We ran r2SCAN meta-GGA on LiIr2Hg3In6 (P6/mmm) and found that its total magnetic moment per atom is 0.00 μB/atom.
We ran r2SCAN meta-GGA on bismuth magnesium titanate (R3) and found that its total magnetic moment per atom is 0.00 μB/atom.
When LiLaTi2O6 (Pmc2_1) is calculated with r2SCAN meta-GGA, the total magnetic moment per atom is 0.00 μB/atom.
When RbKBe2O3 (Pnma) is calculated with r2SCAN+rVV10, the total magnetic moment per atom is 0.00 μB/atom.
We ran r2SCAN+rVV10 on tungsten tetrabromide oxide (I4) and found that its total magnetic moment per atom is 0.00 μB/atom.
When Ag2BeCl4 (I-42m) is calculated with r2SCAN+rVV10, the total magnetic moment per atom is 0.00 μB/atom.
We ran r2SCAN meta-GGA on Ca2PdPt2Be (C2/m) and found that its total magnetic moment per atom is 0.00 μB/atom.
When BaMgZn4P4 (P-3m1) is calculated with r2SCAN meta-GGA, the total magnetic moment per atom is 0.00 μB/atom.
When Li3Ni3In2 (Pn-3m) is calculated with r2SCAN meta-GGA, the total magnetic moment per atom is 0.00 μB/atom.
We ran GGA-PBE on Zr5SnBi2 (C2/c) and found that its total magnetic moment per atom is 0.00 μB/atom.
We ran HSE06 hybrid DFT on Ca2Zr3O8 (R-3m) and found that its total magnetic moment per atom is 0.00 μB/atom.
When bismuth(III) chloride (Cmcm) is calculated with r2SCAN meta-GGA, the total magnetic moment per atom is 0.00 μB/atom.